First-principles data

When InAl2As3 (P3m1) (+2.4% uniaxial strain along [0001], other dimensions held) is calculated with GFN1-xTB (tight binding), the strain energy is 3.678 meV atom⁻¹ and the applied uniaxial stress (σ > 0 for tension) is 2.116 GPa.